* hcp ruthenium (101̄1) surface (P6₃/mmc, #194), 6.1-Å-thick slab: HSEsol workfunction 5.0 eV; vs experiment: Ru (P63/mmc): work function 4.52 eV (mean of literature values, surface cleanliness less certain)
* BaPt₂CuGa₄ (101̄0) surface (R3̄m, #166), 3.7-Å-thick slab: r2SCAN workfunction 4.0 eV